DFT results

Within PBEsol, thortveitite-type In2Si2O7 (+1.2% uniaxial strain along [100]) (remark: doubtful) is found to have a hole mass (harmonic mean over directions) of 1.970 m_e.